Calculated properties

orthorhombic ordered GaP<sub>0.25</sub>As<sub>0.5</sub>Sb<sub>0.25</sub> [Amm2]; r2SCAN; a-axis lattice constant: 4.052 angstrom; unit cell dimension b: 8.118 angstrom; cell parameter along the c axis: 11.46 angstrom
cubic ZnAuLaCa [F-43m], silver substitutional on gold (Ag<sub>Au</sub>), 1 out of 8; r2SCAN; a-axis lattice constant: 7.402 angstrom; average distance from the dopant site to its 8 nearest neighbors: 3.240 angstrom; volume change per atom: 0.362 %
monoclinic Sn<sub>2</sub>Ag<sub>5</sub>Au<sub>5</sub> [C2/m]; r2SCAN; mean density of states in a window of roughly ±0.4 eV centred on E<sub>F</sub>: 0.270 states/eV per atom
tetragonal ordered La<sub>4</sub>As<sub>2.5</sub>P<sub>0.5</sub> [I-4], antimony substitutional on arsenic (Sb<sub>As</sub>) (site 2 of 2), doped with 20% antimony; HSEsol+SOC; mean density of states in a window of roughly ±0.4 eV centred on E<sub>F</sub>: 0.643 states/eV per atom